Calculated properties

SevenNet-l3i5 (machine-learned potential) run on CuLa in No. 194 (remark: doubtful: it relaxed to a cell whose proportions differ from the given one's by over 8%) finished: formation energy from the elements = -0.22 eV/atom
SCAN run on dehydroxylated pyrophyllite (Al2O11Si4) (remark: doubtful: it includes the strain energy of another functional's geometry) finished: formation energy from the elements = -3.15 eV/atom
rVV10 run on C4I4S3 in No. 2 finished: formation energy from the elements = 0.06 eV/atom
rev-vdW-DF2 run on W3VS3Se5 in P3m1 finished: formation energy from the elements = -0.72 eV/atom
DFT-PBEsol run on C2PdTb in No. 38 finished: formation energy from the elements = -0.23 eV/atom
hybrid DFT (HSE06) run on Al4Au2PdPtSr2 in No. 38 finished: formation energy from the elements = -0.80 eV/atom
PET-OMat-S (machine-learned potential) run on SrZn6 in P4/mmm finished: formation energy from the elements = -0.06 eV/atom
hybrid DFT (HSE06) run on Ag3Cs2FrSb2 in No. 166 finished: formation energy from the elements = -0.40 eV/atom
optPBE-vdW run on NpGa3 in Pm-3m finished: formation energy from the elements = -0.27 eV/atom
BEEF-vdW run on In5Ga3P8 in C2/m (remark: doubtful: it includes the strain energy of another functional's geometry) finished: formation energy from the elements = 0.06 eV/atom
DFT (r2SCAN) run on NbSi in No. 216 finished: formation energy from the elements = 0.87 eV/atom
r²SCAN+rVV10 run on MnNb2S4Se2 in No. 156, FM ordering (remark: doubtful: it includes the strain energy of another functional's geometry) finished: formation energy from the elements = -1.01 eV/atom